Calculated properties

At the r2SCAN+rVV10 level, the reaction Si-C + H2S → Si-SH + H-C of one molecule with one Si-C bond in amorphous organosilicate dielectric (SiCOH) with a CH<sub>2</sub> bridge fraction of 0.25 (model composition Si<sub>32</sub>C<sub>16</sub>O<sub>48</sub>H<sub>32</sub>) (at one 1.86 Å bond picked as typical, with the attacked Si bonded to 2 O and 2 C, and the leaving C to 2 H and 2 Si at angles of 107°, 110° and 115° to the bond, before the molecule comes) (remark: the glass is a bond-switching model) shows a partial charge of the attacked silicon from Bader analysis of 3.04 e and a Bader effective charge of the departing C atom of -1.40 e.

According to HSE, a defect pair of an iron-for-gallium substitution and a zinc-for-gallium substitution (Fe<sub>Ga</sub>–Zn<sub>Ga</sub>) in monoclinic Ga<sub>2</sub>O<sub>3</sub> (in its lowest form at each charge) (remark: the spin is unsure; not checked against measurements) has a relaxation volume of the defect with charge +1, electron chemical potential at the VBM of -0.9 Å^3 and an Ω<sub>rel</sub> for q = +1 with E<sub>F</sub> at the conduction-band minimum of 6.5 Å^3.

At the HSE06-D3(BJ)//r2SCAN+rVV10 level, the reaction Zn* + 2 Cl* + 2 H2O(g) → Zn vacancy + Zn(OH)2(g) + 2 HCl(g) at a top Zn atom (originally bonded to 4 Cl) on (100)-oriented δ-ZnCl<sub>2</sub> surface (1.82 nm² cell) (remark: r2SCAN+rVV10 missed its lab check on which materials etch) shows an overall reaction energy per atom removed of 4.68 eV.

According to r2SCAN ΔSCF on r2SCAN+rVV10 geometries, an N atom (in C4H13N2OZr; bonded to 2 C and Zr; accepting an H bond from O; one of 2 alike) of the adsorbed product of the step O-Zr(NMe2)3* + H2O → O-Zr(NMe2)2(OH)* + HNMe2 (earlier: Zr(NMe2)4 binds at O-H and loses NMe2 as HNMe2) on hydroxylated hexagonal La2O3(0001), with 10.0 OH per nm² (coverage 0.83 per nm²) (remark: not checked against measurements; one of several forms of this termination; the surface is metastable, as it has a lower form; the product may have lower forms; a little less sure, as it converged slowly) has a ΔBE(N 1s) relative to N bound to 2 C and Zr in Zr(NMe2)4(g) of -1.97 eV and a relaxation contribution to the N 1s BE shift relative to N bonded to 2 C and Zr in the free Zr(NMe2)4 molecule of -0.78 eV.

According to r²SCAN, an O atom (bonded to 2 In and 1 Zn; to 3 In and 1 Zn without the defect; 2.66 Å from the defect) at interstitial H (charge -1; as a hydroxyl; nearest metals Zn at 2.6 Å, In at 2.7 Å, In at 3.0 Å, In at 3.1 Å and In at 3.1 Å) in amorphous In-Ga-Zn oxide (In:Ga:Zn = 2:1:1) (remark: such values missed their lab check; a learned potential made the glass; metals trap two of the electrons, and in HSE06 such forms are almost never as stable as charge +1; includes a lasting rearrangement of the glass) has a ¹⁷O QCC (C_Q) of -3.73 MHz and a η (EFG) of 0.86.

At the RPBE on r2SCAN+rVV10 geometries level, a shorted FeCAP made of (111)-oriented Pca21 Hf<sub>0.5</sub>Zr<sub>0.5</sub>O<sub>2</sub> and Ru(0001) electrodes (6 cation planes thick, ordered alloy, hcp Ru strained to fit the film, abrupt single-domain model, polarization counted from cubic fluorite, with Mo in place of all the outermost cations and 1 O added for each outermost cation at its top interface, polarized toward the top interface) (remark: not checked against measurements; rough, as the potential in the film isn't linear; the film became distorted at an interface) shows a normal component of the electric field within the film (negative if directed against the polarisation) of 2.1 MV/cm.

According to HSE, a vacant Al site near the interface of Si<sub>3</sub>N<sub>4</sub> on both polar faces of Al<sub>0.25</sub>Ga<sub>0.75</sub>N (3.2 Å into the Al0.25Ga0.75N from interface 1, the metal face, (0001), of Al0.25Ga0.75N against Si3N4, at a site bonded to 4 N, Fermi level at the VBM of Al0.25Ga0.75N, against fcc Al) (remark: one site in one model; a broken-symmetry spin state; a hybrid's energy for a metal is a doubtful reference; not checked against measurements) has a formation energy (q = +1) of 8.45 eV.

At the r²SCAN level, SiGe (F-43m) with V on 6.25% of the Ge sites (1.5×10²¹ cm⁻³) (ordered alloy, periodic array of neutral dopants, at the undoped r2SCAN lattice, no spin-orbit coupling) (remark: not checked against measurements) shows a doping-induced energy shift of the lowest VBM sublevel, majority spin of -0.284 eV, a spectral weight, lowest split VBM level (majority spin) of 75 %, a doping-induced valence-band-edge shift ΔE<sub>v</sub> for the second-lowest split component (majority spin) of 1.235 eV, a majority-spin spectral weight of the second-lowest VBM sublevel of 9 %, a shift on doping of the third-lowest level into which the valence band edge splits, majority spin of 1.825 eV and a third-lowest split VB-edge level spectral weight, majority spin of 13 %.

At the r2SCAN-D4/SMD//B3LYP-D4 with no outer waters level, the aqueous conversion of [NbO(C3H2O4)(C3H3O4)(H2O)2] (distorted pentagonal bipyramidal, singlet, ligand bound by 4 carboxyl O, protonated at carboxyl O) to [NbO(C3H3O4)(C3H4O4)(OH)2] (octahedral, singlet, ligand bound by 3 carboxyl O, protonated at carboxyl O ×3) (balanced by liquid water; ligand, in any protonation state: malonate) (remark: not checked against measurements) shows a standard Gibbs energy change at 25 °C of 4.3 kJ mol⁻¹.

According to rev-vdW-DF2, the reaction Ru(MeCp)2* → Ru(cyclo[C(CH2)CHCHCHCH])(MeCp)* + H* on Ru(0001) precovered with 7.5 NH per nm² (1.59 nm² cell) (remark: the layer has a lower arrangement that the search missed) has a stretched C-H bond length in the TS geometry (bond breaking) of 1.53 angstrom, a magnitude of the imaginary frequency at the transition state in the rigid-slab approximation of 758 cm⁻¹, a net adsorbate charge at the transition state from Bader analysis of -0.21 e and a ZPE correction to E<sub>a</sub>,fwd of -0.21 eV.

At the detailed balance with unit sticking on rev-vdW-DF2 level, CH<sub>3</sub>CH(CH<sub>3</sub>)CH<sub>3</sub> on Al-terminated Ni<sub>2</sub>Al<sub>3</sub>(10-11) (remark: this method missed its lab check on binding energies) shows a log10 of the rate constant for desorption in s⁻¹ at 200 °C of 11.3, a log10 of the rate constant for desorption in s⁻¹ at 300 °C of 11.9 and a log10 of the rate constant for desorption in s⁻¹ at 400 °C of 12.3.

According to r2SCAN on r2SCAN+rVV10 geometries, intact adsorbed NH3 on silylated SiO<sub>2</sub> (α-cristobalite, (101) face) with 2.4 –OSi(CH₃)₃ and 2.4 residual OH per nm² (coverage 0.61 per nm²) (remark: one of several forms of this termination) has a vacuum level (VL) shift due to the adsorbate, referenced to the adsorbate-free surface of -0.23 eV.

At the DD-r2SCAN level, interstitial P in zinc-blende InP (F-43m) (net spin 0 μB at charge +3 and 1 μB at charge +2) (remark: one charge is never the lowest (negative U); such values missed their lab check) shows a vertical emission energy for radiative electron capture at charge state +3 of 0.51 eV and an E<sub>opt</sub> (vertical), hole photoionization to the valence band from charge +3 of 0.97 eV.

At the harmonic transition-state theory on optB88-vdW//rev-vdW-DF2 level, the reaction HfCpCl3* + H* → HfCl3* + CpH* on Hf/N-terminated HfN(100) (remark: the same calculation in rev-vdW-DF2 missed its lab check on barriers; the saddle is only one stage's, and another may be higher; DFT didn't follow the whole path) shows a log10 of the forward rate constant in site⁻¹ s⁻¹ at 200 °C and unit coverages of -2.8, a log10 of the forward rate constant in site⁻¹ s⁻¹ at 300 °C and unit coverages of -0.1, a log10 of the forward rate constant in site⁻¹ s⁻¹ at 400 °C and unit coverages of 1.9 and a log10 of the reverse rate coefficient in s⁻¹ per surface site at 300 °C, for unit coverages of the reacting species of 9.5.

According to HSE, an iridium-for-aluminum substitution (Ir<sub>Al</sub>) in tetragonal AlGaSb<sub>2</sub> (P-4m2, #115) (an ordered alloy) (remark: spin-orbit coupling matters here, and is left out; less sure for a partly filled d or f shell; a charge may not be stable) has a (-1/-2) CTL above the VBM of 1.05 eV and a (-1/-2) CTL below the CBM of 0.04 eV.

At the r2SCAN+rVV10 level, the band of the Ge-Si stretch of SiH3 bonded to Ge (one mode per cell) at the reacting site after the step SiH3Cl(g) → SiH3* + Cl* (at the two atoms of one dimer (bare Ge and bare Ge)) on otherwise H-terminated Si(001)-2×1 (2.4 nm² cell) (remark: not checked against measurements; the product may have lower forms) shows a surface-normal component of the infrared intensity per cell of 0.2 km/mol.

At the RPBE level, Si–vacancy pair on the Mo sublattice in tetragonal MoSi<sub>2</sub> (I4/mmm, #139) (remark: not checked against measurements; may not be converged with the cell's size) shows a pairing energy for Mo vacancy and Si on Mo's site (positive = bound) of 0.35 eV.

According to r²SCAN, an O atom (bonded to 2 In and 2 Zn; 3.92 Å from the defect) at an O vacancy holding two H (charge +2; as one H on metal and a hydroxyl; the missing O was bonded to 2 In and 2 Zn; nearest metals Zn at 1.9 Å, In at 2.4 Å, Zn at 2.7 Å, In at 2.7 Å and Zn at 3.1 Å) in amorphous indium zinc oxide with an atomic In:Zn ratio of 1:2 (remark: such values missed their lab check; a learned potential made the glass) has a ¹⁷O QCC (C_Q) of 0.97 MHz and a η (EFG) of 0.88.

At the r2SCAN+rVV10 level, the reaction NH2* + H2S → SH* + NH3 (surface group's replacement) on amorphous Si2N2O with 1.7 NH2, 3.4 OH and 3.4 NH per nm² (1.18 nm² cell) (remark: its edge-sharing tetrahedra may be unusually reactive; one patch of a glass that a learned potential made) shows a vacuum-aligned highest occupied eigenvalue of the slab in the final state without any gas-phase product of -5.87 eV, a vacuum-aligned lowest empty level of the slab after reaction and purge of any gaseous product of -1.42 eV and a shift in the cell's dipole toward the vacuum after the step and purge of any gaseous product, referenced to the pre-step surface of -0.18 e Å.

At the RPBE at r2SCAN's lattice level, a defect pair of a boron-for-silicon substitution and a phosphorus-for-silicon substitution (B<sub>Si</sub>–P<sub>Si</sub>) in hafnon (HfSiO<sub>4</sub>) (charge 0, Cs symmetry, local vibrational mode: the 2nd highest of 6, mostly of atoms other than the defect's P and B, in a phonon gap) (remark: its lab check passed, but had no case like this) shows a harmonic wavenumber ν̃ of 856 cm⁻¹.

At the CCSD(T)//ωB97X-D3(BJ) level, the gas-phase dissociative electron attachment e⁻ + CoCp(NH3) → Co(NH3)⁻ (as loosely held pieces) + Cp (remark: not checked against measurements; some of this molecule's thresholds have a large triples correction) shows a thermodynamic threshold (T = 0 K) of 3.61 eV.

According to r²SCAN, a Ga atom (bonded to 4 O; 3.24 Å from the defect) at interstitial H (charge -1; as H on metal; nearest metals Ga at 1.6 Å, Ga at 2.9 Å, In at 2.9 Å, In at 3.0 Å and Ga at 3.2 Å) in amorphous In-Ga oxide (In:Ga = 3:1) (remark: such values missed their lab check; a learned potential made the glass; usually not the lowest form at this charge) has a quadrupole interaction constant C_Q of the ⁷¹Ga nucleus of 11.7 MHz and a η (EFG) of 0.65.

According to PBEsol ΔSCF on HSE06 geometries, an As atom (bonded to 3 Ga at 2.43 to 2.44 Å and 1 Al at 2.44 Å; 2.8 Å from the defect's centre; 5.0 Å into the Al0.25Ga0.75As from the interface) at interstitial H (charge -1; 4.8 Å into the Al0.25Ga0.75As from the interface) in a stack of Al<sub>0.25</sub>Ga<sub>0.75</sub>As coherently grown on (001)-oriented GaAs (remark: atoms' shifts narrowly missed their lab check; one small model of the interface; the alloy is an ordered stand-in; includes this model's interface dipole) has an As 3d XPS chemical shift relative to the average binding energy inside defect-free GaAs of -0.41 eV, an initial-state contribution to the As 3d core-level shift relative to the mean line position inside defect-free GaAs of -0.46 eV and a screening contribution to the As 3d core-level shift, referenced to the average inside the GaAs without the defect of 0.05 eV.

At the r2SCAN+rVV10 level, BCl3 adsorbed on GaAs(110), with one OH on each top Ga and one H on each top As (coverage 0.74 per nm², intact) (remark: the surface is metastable, as it has a lower form; at best metastable, as a reacted form is lower in r2SCAN+rVV10) shows a slab deformation energy of 0.55 eV, an adsorbate contribution to the deformation energy of 1.63 eV, an adsorbate-surface interaction energy E<sub>int</sub> at the adsorbed geometry of -3.95 eV, a dispersion component of the adsorption energy from the nonlocal correlation functional of -0.32 eV, a ΔZPE_ads of 0.03 eV and a maximum adsorbate vibrational wavenumber (harmonic approximation) of 930 cm⁻¹.